First-principles data

Formula, Space group, Case, Functional, Calculated band gap [eV]
CsNdO2, R-3m, under 8 GPa pressure, HSE, 3.02